Task: estimate the r2SCAN with HSE06 band edges result for Pt on Sc's site in cubic Sc2O3 in Ia-3 (on the 24d site with 6 O neighbours at a mean 2.12 Å, in the growth that favours it most, with chemical potentials relative to the elements of 0 eV for Pt and -8.01 eV for Sc) (remark: not checked against measurements).
Answer: defect formation energy ΔH_D,q (q = +3, E_F = E_V) -2.41 eV, defect formation energy ΔH_D,q (q = +2, E_F = E_V) -2.11 eV, defect formation energy ΔH_D,q (q = +1, E_F = E_V) -1.11 eV, defect formation energy ΔH_D,q (q = 0, E_F = E_V) 1.59 eV, defect formation energy ΔH_D,q (q = -1, E_F = E_V) 4.52 eV and defect formation energy ΔH_D,q (q = -2, E_F = E_V) 8.74 eV

Q: What does r2SCAN with HSE06 band edges give for interstitial Mg in cubic ordered Ga0.75Al0.25P in P-43m, no. 215 (ordered alloy, under the most favorable growth conditions for the defect, Δμ_Mg = -0.67 eV relative to the elemental phase) (remark: a lower state may be missing; not checked against measurements)?
A: The defect formation energy ΔH_D,q (q = +2, E_F = E_V) is -0.02 eV, the defect formation energy ΔH_D,q (q = +1, E_F = E_V) is 2.22 eV, the defect formation energy ΔH_D,q (q = 0, E_F = E_V) is 3.55 eV and the defect formation energy E^f for a mid-gap Fermi level is 2.27 eV.

Q: What does r2SCAN with HSE06 band edges give for an Er dopant on an In site in tetragonal ordered In0.5Al0.5P in P-4m2, no. 115 (under the most favourable growth conditions for the dopant, Δμ_Er = -3.66 eV and Δμ_In = -0.76 eV relative to the elemental phases) (remark: the guest's 4f shell is frozen; not checked against measurements)?
A: The defect formation energy ΔH_D,q (q = 0, E_F = E_V) is 1.78 eV and the defect formation energy E^f for a mid-gap Fermi level is 1.78 eV.

Task: estimate the r2SCAN+rVV10 with HSE06 band edges + a hydrogenic model with r2SCAN's band mass result for interstitial Li in triclinic ordered GeSe0.75S0.25 in P-1, no. 2 (ordered alloy, under the most favorable growth conditions for the defect, Δμ_Li = -2.18 eV relative to the elemental phase) (remark: a lower state may be missing; not checked against measurements).
Answer: defect formation energy ΔH_D,q (q = 0, E_F = E_V) 2.11 eV

Q: What does r2SCAN+rVV10 with HSE06 band edges give for an Er dopant on a Cd site in cadmoselite (CdSe) (Δμ_Er = 0 eV, Δμ_Cd = 0 eV, relative to the elemental phases) (remark: the guest's 4f shell is frozen; not checked against measurements)?
A: The defect formation energy ΔH_D,q (q = +1, E_F = E_V) is -3.72 eV and the defect formation energy E^f for a mid-gap Fermi level is -2.92 eV.

Q: What does r2SCAN with HSE06 band edges give for a B dopant on a P site in cubic ordered In0.25Al0.75P in P-43m, no. 215 (ordered alloy, under the most favorable growth conditions for the defect, Δμ_B = -0.25 eV and Δμ_P = -0.76 eV relative to the elemental phases) (remark: not checked against measurements)?
A: The defect formation energy ΔH_D,q (q = +1, E_F = E_V) is 3.55 eV, the defect formation energy ΔH_D,q (q = 0, E_F = E_V) is 3.70 eV, the defect formation energy ΔH_D,q (q = -1, E_F = E_V) is 4.41 eV, the defect formation energy ΔH_D,q (q = -2, E_F = E_V) is 5.68 eV and the defect formation energy E^f for a mid-gap Fermi level is 3.21 eV.

Q: What does r2SCAN with HSE06 band edges give for a Gd dopant on a Hf site in zircon-type HfSiO4 (under the most favourable growth conditions for the dopant, Δμ_Gd = -8.08 eV and Δμ_Hf = -9.21 eV relative to the elemental phases) (remark: the guest's 4f shell is frozen; not checked against measurements)?
A: The defect formation energy ΔH_D,q (q = +1, E_F = E_V) is 2.80 eV, the defect formation energy ΔH_D,q (q = -1, E_F = E_V) is 3.23 eV and the defect formation energy E^f for a mid-gap Fermi level is -0.39 eV.

Task: estimate the r2SCAN+rVV10 with HSE06 band edges result for a Te dopant on an As site in cubic ordered In0.75Al0.25As in P-43m, no. 215 (ordered alloy, under the most favorable growth conditions for the defect, Δμ_Te = -0.35 eV and Δμ_As = -0.2 eV relative to the elemental phases) (remark: not checked against measurements).
Answer: defect formation energy ΔH_D,q (q = +1, E_F = E_V) -0.50 eV and defect formation energy E^f for a mid-gap Fermi level 0.02 eV

Q: What does r2SCAN+rVV10 with HSE06 band edges give for Se on Sb's site in zinc-blende GaSb in F-43m (in the growth that favours it most, with chemical potentials relative to the elements of -1.35 eV for Se and -0.42 eV for Sb) (remark: an unsure finite-size correction; not converged with the cell's size; not checked against measurements)?
A: The defect formation energy ΔH_D,q (q = 0, E_F = E_V) is 1.24 eV.

Q: What does r2SCAN with HSE06 band edges give for a Cd dopant on an Al site in cubic ordered In0.25Al0.75As in P-43m, no. 215 (ordered alloy, under the most favorable growth conditions for the defect, Δμ_Cd = -0.23 eV and Δμ_Al = -1.15 eV relative to the elemental phases) (remark: not checked against measurements)?
A: The defect formation energy ΔH_D,q (q = 0, E_F = E_V) is 1.01 eV, the defect formation energy ΔH_D,q (q = -1, E_F = E_V) is 1.20 eV and the defect formation energy E^f for a mid-gap Fermi level is 0.12 eV.

Q: What does r2SCAN with HSE06 band edges give for a Mo dopant on a C site in orthorhombic Si2CN4 in Aea2, no. 41 (Δμ_Mo = -1.71 eV, Δμ_C = 0 eV, relative to the elemental phases) (remark: the host itself is unstable; the chemical potentials are unsure; not converged with the cell's size; an unsure finite-size correction; not checked against measurements)?
A: The defect formation energy ΔH_D,q (q = -3, E_F = E_V) is 16.99 eV and the defect formation energy ΔH_D,q (q = -4, E_F = E_V) is 22.70 eV.

Task: estimate the r2SCAN with HSE06 band edges result for P on Mg's site in MgZn3Se4 in P-43m (an ordered alloy, in the growth that favours it most, with chemical potentials relative to the elements of 0 eV for P and -2.59 eV for Mg) (remark: a lower state may be missing; not checked against measurements).
Answer: defect formation energy ΔH_D,q (q = -3, E_F = E_V) 10.49 eV

Q: What does HSE06 give for interstitial B in cubic ordered Mg0.125Zn0.875Se in F-43m, no. 216 (ordered alloy, chemical potentials referenced to the elemental phases) (remark: a lower state may be missing; the guest may have taken a host atom's site; not checked against measurements)?
A: The defect formation energy ΔH_D,q (q = +3, E_F = E_V) is 0.58 eV.

Task: estimate the r2SCAN with HSE06 band edges result for interstitial Ni in cubic Y2O3 (dopant-favourable growth limit, μ_Ni − μ_Ni(elemental) = 0 eV) (remark: a lower state may be missing; an unsure finite-size correction; not checked against measurements).
Answer: defect formation energy ΔH_D,q (q = +4, E_F = E_V) -4.00 eV

Q: What does r2SCAN with HSE06 band edges give for interstitial Ru in monoclinic WO3 in P21/c, no. 14 (dopant-favourable growth limit, μ_Ru − μ_Ru(elemental) = 0 eV) (remark: a lower state may be missing; an unsure finite-size correction; not checked against measurements)?
A: The defect formation energy ΔH_D,q (q = +6, E_F = E_V) is -10.81 eV, the defect formation energy ΔH_D,q (q = +5, E_F = E_V) is -9.85 eV and the defect formation energy E^f for a mid-gap Fermi level is -2.09 eV.

Q: What does r2SCAN with HSE06 band edges give for a Sc dopant on an Al site in cubic ordered AlSb0.125As0.875 in F-43m, no. 216 (ordered alloy, 16e site, 4 As neighbours at a mean 2.48 Å, most favourable growth conditions, Δμ_Sc = -1.94 eV and Δμ_Al = 0 eV relative to the elements) (remark: not checked against measurements)?
A: The defect formation energy ΔH_D,q (q = 0, E_F = E_V) is 1.30 eV and the defect formation energy E^f for a mid-gap Fermi level is 1.30 eV.

Q: What does r2SCAN with HSE06 band edges give for interstitial P in orthorhombic ZrPbO3 (dopant-favourable growth limit, μ_P − μ_P(elemental) = -3.52 eV) (remark: a lower state may be missing; an unsure finite-size correction; not checked against measurements)?
A: The defect formation energy ΔH_D,q (q = +5, E_F = E_V) is -4.95 eV and the defect formation energy E^f for a mid-gap Fermi level is 4.69 eV.

Q: What does r2SCAN with HSE06 band edges give for Ca on Ga's site in β-Ga2O3 in C2/m (on the 4i site with 6 O neighbours at a mean 2.00 Å, in the growth that favours it most, with chemical potentials relative to the elements of -5.67 eV for Ca and -3.57 eV for Ga) (remark: not checked against measurements)?
A: The defect formation energy ΔH_D,q (q = +1, E_F = E_V) is 2.33 eV.

Task: estimate the r2SCAN with HSE06 band edges result for interstitial K in zinc-blende BP in F-43m (in the growth that favours it most, with chemical potentials relative to the elements of -0.54 eV for K) (remark: a lower state may be missing; the defect may not keep this charge in a larger cell; not converged with the cell's size; not checked against measurements).
Answer: defect formation energy ΔH_D,q (q = -1, E_F = E_V) 14.58 eV

Task: estimate the r2SCAN with HSE06 band edges result for a Ni dopant on a Ga site in CuAu-ordered Ga0.5Al0.5As (ordered alloy, under the most favorable growth conditions for the defect, Δμ_Ni = -0.36 eV and Δμ_Ga = -0.67 eV relative to the elemental phases) (remark: not checked against measurements).
Answer: defect formation energy ΔH_D,q (q = 0, E_F = E_V) 1.57 eV, defect formation energy ΔH_D,q (q = -1, E_F = E_V) 2.24 eV, defect formation energy ΔH_D,q (q = -2, E_F = E_V) 3.83 eV, defect formation energy ΔH_D,q (q = -3, E_F = E_V) 6.24 eV and defect formation energy E^f for a mid-gap Fermi level 1.31 eV

Task: estimate the r2SCAN with HSE06 band edges result for Er on Bi's site in Aurivillius-phase SrBi2Ta2O9 in Cmc21 (with chemical potentials relative to the elements of 0 eV for Er and 0 eV for Bi) (remark: the guest's 4f shell is frozen; not checked against measurements).
Answer: defect formation energy ΔH_D,q (q = +4, E_F = E_V) -9.08 eV, defect formation energy ΔH_D,q (q = +3, E_F = E_V) -8.09 eV, defect formation energy ΔH_D,q (q = +2, E_F = E_V) -7.28 eV, defect formation energy ΔH_D,q (q = 0, E_F = E_V) -5.76 eV and defect formation energy E^f for a mid-gap Fermi level -5.76 eV

Q: What does r2SCAN with HSE06 band edges give for a S dopant on an O site in zircon-type ZrSiO4 (under the most favourable growth conditions for the dopant, Δμ_S = -0.29 eV and Δμ_O = -3.34 eV relative to the elemental phases) (remark: not checked against measurements)?
A: The defect formation energy ΔH_D,q (q = +3, E_F = E_V) is -1.73 eV, the defect formation energy ΔH_D,q (q = +2, E_F = E_V) is -0.89 eV, the defect formation energy ΔH_D,q (q = +1, E_F = E_V) is 0.86 eV, the defect formation energy ΔH_D,q (q = 0, E_F = E_V) is 2.50 eV and the defect formation energy E^f for a mid-gap Fermi level is 2.50 eV.

Task: estimate the r2SCAN+rVV10 with HSE06 band edges result for interstitial Pd in trigonal Te in P3121 (in the growth that favours it most, with chemical potentials relative to the elements of -1.04 eV for Pd) (remark: an unsure finite-size correction; a lower state may be missing; not checked against measurements).
Answer: defect formation energy ΔH_D,q (q = +2, E_F = E_V) 1.11 eV, defect formation energy ΔH_D,q (q = +1, E_F = E_V) 1.43 eV, defect formation energy ΔH_D,q (q = 0, E_F = E_V) 1.30 eV and defect formation energy E^f for a mid-gap Fermi level 1.30 eV

Task: estimate the r2SCAN with HSE06 band edges result for interstitial Ni in rhombohedral AlLaO3 in R-3c, no. 167 (dopant-favourable growth limit, μ_Ni − μ_Ni(elemental) = 0 eV) (remark: not converged with the cell's size; a lower state may be missing; not checked against measurements).
Answer: defect formation energy ΔH_D,q (q = +3, E_F = E_V) -1.49 eV

Q: What does HSE06 give for interstitial Pd in Pb2ZrTiO6 in R3m (with the pure elements as reservoirs) (remark: a lower state may be missing; a hybrid suits this metal reservoir poorly; not checked against measurements)?
A: The defect formation energy ΔH_D,q (q = 0, E_F = E_V) is 2.92 eV.

Q: What does r2SCAN+rVV10 with HSE06 band edges give for interstitial Ti in rhombohedral Bi2Te3 (dopant-favourable growth limit, μ_Ti − μ_Ti(elemental) = -1.61 eV) (remark: a lower state may be missing; not checked against measurements)?
A: The defect formation energy ΔH_D,q (q = +4, E_F = E_V) is -0.24 eV, the defect formation energy ΔH_D,q (q = +3, E_F = E_V) is -0.15 eV, the defect formation energy ΔH_D,q (q = +2, E_F = E_V) is 0.20 eV and the defect formation energy E^f for a mid-gap Fermi level is 1.05 eV.

Task: estimate the r2SCAN with HSE06 band edges result for interstitial Al in cubic ordered ZnSe0.25S0.75 in P-43m, no. 215 (ordered alloy, under the most favorable growth conditions for the defect, Δμ_Al = -0.28 eV relative to the elemental phase) (remark: a lower state may be missing; an unsure finite-size correction; not checked against measurements).
Answer: defect formation energy ΔH_D,q (q = +3, E_F = E_V) -1.82 eV and defect formation energy E^f for a mid-gap Fermi level 2.73 eV

Task: estimate the r2SCAN+rVV10 with HSE06 band edges + a hydrogenic model with r2SCAN's band mass result for Li on Pb's site in galena (PbS) in Fm-3m (in the growth that favours it most, with chemical potentials relative to the elements of -2.27 eV for Li and -1.34 eV for Pb) (remark: not checked against measurements).
Answer: defect formation energy ΔH_D,q (q = 0, E_F = E_V) 0.31 eV

Task: estimate the r2SCAN+rVV10 with HSE06 band edges result for a Mn dopant on a Cd site in wurtzite CdS in P63mc, no. 186 (under the most favourable growth conditions for the dopant, Δμ_Mn = -0.76 eV and Δμ_Cd = 0 eV relative to the elemental phases) (remark: not converged with the cell's size; not checked against measurements).
Answer: defect formation energy ΔH_D,q (q = +1, E_F = E_V) -0.16 eV

Q: What does r2SCAN+rVV10 with HSE06 band edges give for an I dopant on a Sb site in tetragonal ordered AlSb0.5As0.5 in P-4m2, no. 115 (ordered alloy, under the most favorable growth conditions for the defect, Δμ_I = -1.06 eV and Δμ_Sb = -0.48 eV relative to the elemental phases) (remark: not checked against measurements)?
A: The defect formation energy ΔH_D,q (q = +2, E_F = E_V) is 0.29 eV, the defect formation energy ΔH_D,q (q = +1, E_F = E_V) is 1.41 eV, the defect formation energy ΔH_D,q (q = 0, E_F = E_V) is 2.61 eV and the defect formation energy E^f for a mid-gap Fermi level is 1.62 eV.

Task: estimate the HSE06 result for a Li dopant on an Al site in AlAs (μ_i = μ_i(pure element) for every species) (remark: not checked against measurements).
Answer: defect formation energy ΔH_D,q (q = 0, E_F = E_V) 2.58 eV

Task: estimate the r2SCAN with HSE06 band edges result for a Fe dopant on a Zn site in orthorhombic ordered Mg0.5Zn0.5O in Pmc21, no. 26 (ordered alloy, under the most favorable growth conditions for the defect, Δμ_Fe = 0 eV and Δμ_Zn = -0.4 eV relative to the elemental phases) (remark: the host itself is unstable; the chemical potentials are unsure; not checked against measurements).
Answer: defect formation energy ΔH_D,q (q = +1, E_F = E_V) -2.66 eV, defect formation energy ΔH_D,q (q = 0, E_F = E_V) 0.59 eV and defect formation energy E^f for a mid-gap Fermi level -0.72 eV